Computed values

1. hydrazine borane (BN2H7): r²SCAN+rVV10 B 2p orbital occupancy per atom 2.5, band center ε_2p − E_VBM of occupied B states -1.35 eV, N 2p orbital occupancy per atom 3.8, band center ε_2p − E_VBM of occupied N states -5.10 eV, H 1s orbital occupancy per atom 0.7, band center ε_1s − E_VBM of occupied H states -3.49 eV
2. monoclinic CsLuW2O8 (P2/c): r2SCAN Cs 5p orbital occupancy per atom 6.0, band center ε_5p − E_VBM of occupied Cs states -5.88 eV, Lu 5d orbital occupancy per atom 1.1, band center ε_5d − E_VBM of occupied Lu states -2.92 eV, Lu 4f orbital occupancy per atom 14, band center ε_4f − E_VBM of occupied Lu states -1.44 eV